{"formula": "BaSrCu2S2F2", "sg": "P4mm", "case": "neutral F vacancy, 32-atom cell", "xc": "OFR2", "maximum local spin moment [μB]": 0.036}
{"formula": "Ti₂Mo₂CN₃", "sg": "P3m1", "case": "Nb_{Ti} (next to 3 C and 3 N), 1-in-8 replacement", "xc": "v2-sregTM", "maximum local spin moment [μB]": 0.369}
{"formula": "KAgReBr₅Cl", "sg": "P1", "xc": "PBEsol", "maximum local spin moment [μB]": 2.082, "KAgReCl₆–KAgReBr₆ mixing energy (P312 endmembers as reference) [meV atom⁻¹]": -1.528}
{"formula": "cubic CaSiO₃ perovskite", "case": "W_{Si}, 1-in-8 replacement", "xc": "HSE06", "remark": "doubtful: differences from other cells or methods may come from unequal k-meshes, smearings or other settings", "maximum local spin moment [μB]": 1.464}
{"formula": "NaPrO2", "sg": "I41/amd", "xc": "r2SCAN+SOC", "maximum local spin moment [μB]": 1.857, "largest orbital moment magnitude on any atom [μB]": 0.490}
{"formula": "CrAsTe(1 0 0) surface", "sg": "Pca2₁", "case": "12.6 Å slab", "xc": "PBEsol", "maximum local spin moment [μB]": 2.929}
{"formula": "SrCu₂B₂O₆", "sg": "I4/mcm", "xc": "r2SCAN+D3(BJ)-ATM", "remark": "not the ground state", "maximum local spin moment [μB]": 0.671}
{"formula": "double perovskite La₂MnNiO₆", "sg": "P2₁/c", "xc": "PBEsol+U", "maximum local spin moment [μB]": 2.937, "measured": "La2MnNiO6 (double perovskite): ordered moment = 3 μB (ceramic, for Mn, neutron diffraction)"}
{"formula": "Mg₄NiO₅", "sg": "C2/m", "xc": "LDA", "maximum local spin moment [μB]": 1.501}
{"formula": "huntite-type ErAl₃B₄O₁₂", "xc": "HSE06", "maximum local spin moment [μB]": 2.979}
{"formula": "Hf₂MoO₆", "sg": "P-1", "xc": "PBEsol", "maximum local spin moment [μB]": 1.196}
{"formula": "RbFeO6I", "sg": "P312", "case": "(11-20) surface, 5.0 Å film", "xc": "HSE06", "maximum local spin moment [μB]": 2.946}